Calculated properties

Within HSE06 hybrid DFT, a Si dangling bond (backed by two Si and one O) near the interface of Al2O3 on Si(001) (0.6 Å into the Si from interface 2, the lower (001) face of Si against Al2O3, total charge 0, reaction: Si-H + H2O → Si-OH + H2) (remark: one path at one site in one model; not checked against measurements) is found to have an initial state (IS) energy with the noninteracting neutral passivated defect and H$_{2}$O gas molecule as the reference of -0.64 eV, a transition-state energy relative to the isolated neutral passivated site and gas-phase H$_{2}$O of 0.82 eV and a product-state energy referenced to the isolated neutral passivated defect and gaseous H$_{2}$O of -0.86 eV.
Within LAK on r2SCAN geometries, a Ga atom (bonded to 4 O; 3.78 Å from the defect) at an O vacancy holding one H (charge -1; as H on metal; the missing O was bonded to 1 In and 2 Ga; nearest metals Ga at 1.6 Å, In at 1.7 Å, Ga at 2.2 Å, Ga at 3.3 Å and In at 3.4 Å) in amorphous oxide of In and Ga in the atomic ratio 1:5 (remark: such values missed their lab check; a learned potential made the glass; metals trap two of the electrons, and in HSE06 such forms are almost never as stable as charge +1; includes a lasting rearrangement of the glass) is found to have a ⁷¹Ga QCC (C_Q) of -20.0 MHz.
An O atom (bonded to H and C, and to Pd of the surface) of intact adsorbed iPrOH on bare Pd(111) (coverage 0.95 per nm²) was studied in r2SCAN on r2SCAN+rVV10 geometries, where its Bader atomic charge q(O) in the electronic ground state equals -1.15 e, its q$_{Bader}$(O) with the core hole (hole charge included) equals -0.78 e and its core-hole-induced increase in the adsorbate's Bader electron count (overestimates CT) equals 0.38.
Within r2SCAN+rVV10, Mg-doped wurtzite ZnS with Mg on 33.3% of cation sites (unstressed, disorder represented by a single Zn$_{32}$Mg$_{16}$S$_{48}$ quasirandom cell) is found to have a volume per cation of 40.77 Å^3, a lattice parameter ratio c/a of 1.631 and a mean dimensionless internal parameter, u of 0.3757.